Calculated properties

Calculations on a C atom (in C3H9Si; bonded to 3 H and Si; one of 3 alike) of reacted SiMe3Cl (split into C3H9Si (on O) and Cl (with no bond to the surface)) on a-Al2O3 (7.2 OH/nm²) (areal coverage of 0.90 per square nanometer) with PBEsol ΔSCF on r²SCAN+rVV10 geometries (remark: not checked against measurements; one small patch, and a learned potential made the glass; the surface is metastable, as it has a lower form; other products may be lower) yield a C 1s XPS chemical shift vs. C bonded to 3 H and one Si in gas-phase TMCS of -1.03 eV.

With rev-vdW-DF2, we obtain for the reaction SiN(CH3)2* + H* → HN(CH3)2* + Si* on Si/Ti-terminated C54-TiSi2(131) (axes a < b < c) (remark: this method missed its lab check) a reaction barrier referenced to the separately adsorbed reactants of 1.13 eV.

Calculations on a free-standing (110) film of 2 cation layers cut from tetragonal (P42/nmc) Hf0.5Zr0.5O2 (indexed on a 3.6 × 3.6 × 5.2 Å cell, Hf and Zr in alternate planes, with 2 H2O taken up on each face per 26 Å² cell) with r²SCAN on r²SCAN+rVV10 geometries (remark: the same calculation in r2SCAN+rVV10 missed its lab check) yield a surface energy σ (mean of both faces, relative to the crystal and free H2O at 0 K) of -0.26 J/m2.

Calculations on gaseous V(vinyl)Cl3⁻ (triplet, anion of: trichloro(vinyl)vanadium) with ωB97X-D3(BJ) yield a net atomic charge of vanadium in the Hirshfeld scheme of 0.25 e, a vinyl group Hirshfeld charge of -0.29 e, a Hirshfeld (stockholder) charge of each Cl atom of -0.31 e, a Hirshfeld atomic spin population of vanadium of 1.84, a Hirshfeld spin density on the vinyl ligand of 0.02 and a per-atom Cl Hirshfeld spin population of 0.05.

Calculations on the gas-phase reaction Zr(NEtMe)(OMe)3 → ZrH(OMe)3 + MeN=CHMe with transition-state theory on r²SCAN-D4//PBE0-D3(BJ) (remark: not checked against measurements; the saddle lies below the separated products) yield a decadic logarithm of k∞ in s⁻¹ at a temperature of 200 °C of -4.1, a decadic logarithm of k∞ in s⁻¹ at a temperature of 300 °C of -1.1 and a decadic logarithm of k∞ in s⁻¹ at a temperature of 400 °C of 1.1.

With r²SCAN+rVV10//rev-vdW-DF2, we obtain for SiI3N(CH3)2_ads → SiI2N(CH3)2_ads + I_ads on silicon-terminated tetragonal WSi2(112) (remark: the same calculation in rev-vdW-DF2 missed its lab check) a forward barrier E_a,fwd, referenced to the adsorbed reactant of 0.36 eV and an E_TS relative to the gas-phase reactant of -0.89 eV.

With transition-state theory on rev-vdW-DF2//r²SCAN+rVV10, we obtain for the reaction Si-H* + SiH4 → Si-SiH3* + H2 (ligand exchange on a hydrogen-ended surface) on (2×1) dimer reconstruction of silicon (100) bearing one chemisorbed hydrogen atom on each dimer atom (1.18 nm² supercell) (remark: not checked against measurements) a base-10 logarithm of the forward reaction rate constant (s⁻¹) from the adsorbed complex at 300 °C of -8.7 and a base-10 logarithm of the forward reaction rate constant (s⁻¹) from the adsorbed complex at 400 °C of -5.7.

With r²SCAN-D4//ωB97X-D3(BJ), we obtain for the gas-phase dissociative electron attachment e⁻ + CuCp → Cu + Cp⁻ (remark: not checked against measurements) a thermochemical onset at 0 K of 0.53 eV.

With CCSD(T)//ωB97X-D3(BJ), we obtain for the gas-phase dissociative ionization e⁻ + YCl2(SMe) → YCl(SMe)⁺ + Cl + 2 e⁻ (remark: not checked against measurements) a thermochemical onset at 0 K of 11.55 eV.

Calculations on N_Se point defect in suspended monolayer 1T-SnSe2 with HSE06 (remark: a lower bound, as the guest's own compounds aren't counted; not checked against measurements) yield a formation energy at q = 0 under tin-rich conditions with N2 gas as the nitrogen source of 2.44 eV and a formation energy at q = 0 under selenium-rich conditions with N2 gas as the nitrogen source of 3.05 eV.

With r²SCAN+rVV10, we obtain for adsorbed PCl3 on bare Mo(110) (coverage 0.89 per nm², reacted: split into P (on Mo) and 3 × Cl (on Mo), 3 P-Cl bonds opened) a change in nonlocal dispersion energy on adsorption of -0.65 eV.

Calculations on ordered B-for-Al substitution (1 per 8 Al sites) in AlN in #186 (wurtzite phase, neutral Al7BN8 cell with P3m1 symmetry) with PBEsol yield a mean lattice parameter ⟨a⟩ (host-cell basis) of 3.055 Å and an average lattice parameter c referred to the host unit cell of 4.870 Å.

Calculations on Si_N(inner) in freestanding 1L MoSi2N4 with r²SCAN+rVV10 yield a q at E_F = E_VBM + E_g/2 of -1 e.

Calculations on atomic Cl adsorbed on bare Ir(111) (coverage 0.98 per nm²) with rev-vdW-DF2 yield a min. d(Cl–Ir), adsorbate Cl to surface Ir of 2.49 Å.

With PBEsol (partly with r²SCAN force constants) + T-matrix and Boltzmann transport, we obtain for a substitutional H impurity at the O site in ZnInGaO4 in #160 (ordered crystal model, O site in a 1 Ga/3 Zn coordination shell, defect charge q = +1, N_def = 1×10^20 cm^-3, phonon-electron scattering omitted) (remark: the same calculation in r2SCAN missed its lab check on dopants that give free carriers; the defect's scattering is probably a little low; the real, disordered material conducts heat much less well) an average inverse relaxation time for phonon-defect scattering at 0.5 THz of 0.012 ns⁻¹, an average inverse relaxation time for phonon-defect scattering at 1 THz of 0.21 ns⁻¹, an average inverse relaxation time for phonon-defect scattering at 1.5 THz of 1.5 ns⁻¹, an average inverse relaxation time for phonon-defect scattering at 2 THz of 19 ns⁻¹, an average inverse relaxation time for phonon-defect scattering at 3 THz of 71 ns⁻¹ and an average inverse relaxation time for phonon-defect scattering at 4 THz of 49 ns⁻¹.

Calculations on Ru on Sr's site in cubic SrTiO3 in Pm-3m (with the pure elements as reservoirs) with HSE06 (remark: a hybrid suits this metal reservoir poorly; not checked against measurements) yield a ΔH_f (E_F = E_VBM + E_g/2) of 6.20 eV, a lowest-formation-energy charge state at midgap of 2 e, a charge-state +4 formation energy (E_F at the VB maximum) of 1.21 eV, a charge-state +2 formation energy (E_F at the VB maximum) of 2.87 eV, a charge-state +1 formation energy (E_F at the VB maximum) of 4.65 eV and a charge-state 0 formation energy (E_F at the VB maximum) of 7.02 eV.